Ag₂MnGeSe₄ (I4̄2m) by PBEsol -> calculated band gap 0.00 eV
Y₂HfTiZn₁₂ (P6̄m2) by WC -> calculated band gap 0.00 eV
chalcopyrite ZnSiAs₂, biaxial ε_∥ = -3.6%, (110) plane by HSE06 -> calculated band gap 1.28 eV [measured: unstrained ZnSiAs2 (chalcopyrite, I-42d): band gap = 1.7 eV (300 K, direct)]
Li3AcAs2 (P-3m1) by PBEsol -> calculated band gap 0.51 eV
Sc₂HfZr₃Zn₆ (I4mm), biaxial ε_∥ = -1%, (001) plane by HISS -> calculated band gap 0.00 eV
NiPd₂Co (I4/mmm) by HSE06 -> calculated band gap 0.00 eV
SiC (P3m1), biaxial ε_∥ = -1%, (112̄0) plane by GW (G0W0 from r2SCAN) -> calculated band gap 2.69 eV [measured: unstrained SiC (6H, P63mc): band gap = 3.03 eV (0 K, indirect)]
Y₂AuPd₃ (P4mm), +1.5% strain along [100], no Poisson relaxation by r2SCAN+SOC -> calculated band gap 0.00 eV